Simulation summary

CdZn₇S₈ (P3m1, trigonal) by DFT (r2SCAN) (remark: doubtful) -> c-axis κ_lat at 300 K 9.832 W/(m·K)
GaAl₃Sb₄ (R3m, rhombohedral) by DFT (PBEsol) (remark: doubtful) -> c-axis κ_lat at 300 K 26.85 W/(m·K)
Mg3BN3 (P4/mmm), +1.2% uniaxial strain along [001] by DFT (r2SCAN) (remark: doubtful) -> c-axis κ_lat at 300 K 12.30 W/(m·K)
Cd₃S₂Te (P3m1, trigonal) by DFT (PBEsol) (remark: doubtful) -> c-axis κ_lat at 300 K 3.917 W/(m·K)
MgCdZn₄S₆ (P3m1, trigonal) by DFT (PBEsol) (remark: doubtful) -> c-axis κ_lat at 300 K 6.544 W/(m·K)
NaBeBi (P6₃/mmc, hexagonal) by DFT (PBEsol) (remark: doubtful: two programs disagree under PBEsol) -> c-axis κ_lat at 300 K 0.929 W/(m·K)
rhombohedral Bi₂Te₃ (R3̄m, rhombohedral) by rVV10 (remark: doubtful) -> c-axis κ_lat at 300 K 0.819 W/(m·K) [experiment: thermal conductivity = 0.7 W/(m K) (along c, 300 K, lattice part)]
BTe (P-3m1) by rev-vdW-DF2 (remark: doubtful: two programs disagree under rev-vdW-DF2) -> c-axis κ_lat at 300 K 2.761 W/(m·K), average lattice thermal conductivity of the isotopically pure crystal at 300 K 61.01 W/(m·K)
SrTl₂O₂ (R3̄m, rhombohedral) by rev-vdW-DF2 (remark: doubtful: two programs disagree under rev-vdW-DF2) -> c-axis κ_lat at 300 K 0.691 W/(m·K)
In₅P₂As₂Sb (R3m, rhombohedral) by DFT (r2SCAN) (remark: doubtful) -> c-axis κ_lat at 300 K 10.41 W/(m·K)
LiLaOS (P4/nmm) by DFT (PBEsol) (remark: doubtful: two programs disagree under PBEsol) -> c-axis κ_lat at 300 K 3.357 W/(m·K)
NaGeAs (R3m, rhombohedral) by DFT (PBEsol) (remark: doubtful: two programs disagree under PBEsol) -> c-axis κ_lat at 300 K 1.830 W/(m·K)
ZrSnO4 (I-4m2) by DFT (PBEsol) (remark: doubtful) -> c-axis κ_lat at 300 K 9.984 W/(m·K)
InSc₃O₆ (R3̄, rhombohedral) by DFT (PBEsol) (remark: doubtful) -> c-axis κ_lat at 300 K 6.802 W/(m·K)
Mg₂Hg₃Zn₃Te₈ (P3m1, trigonal) by DFT (PBEsol) (remark: doubtful) -> c-axis κ_lat at 300 K 0.955 W/(m·K)
Ag2GaBS4 (I-4) by DFT (r2SCAN) (remark: doubtful) -> c-axis κ_lat at 300 K 0.951 W/(m·K)